ZnMoN$_2$ in P6$_3$mc | HSE06+SOC | undoped conductivity over relaxation time (300 K) 7.1e-05 ×10¹⁸ per Ω m s | undoped conductivity over relaxation time (600 K) 0.036 ×10¹⁸ per Ω m s | undoped conductivity over relaxation time (900 K) 0.38 ×10¹⁸ per Ω m s